First-principles data

Crystal & Space group & System & Functional & Mean nearest-neighbour distance [Å] & Mean distance d$_{avg}$ of the 4 nearest atoms from the Ge site [Å] \\
\hline
ordered Ge$_{1.5}$Si$_{1.5}$N$_4$ & R3 & in the Zr$_3$Si$_3$N$_8$ lattice & GGA-PBEsol & 1.797 & 1.932 \\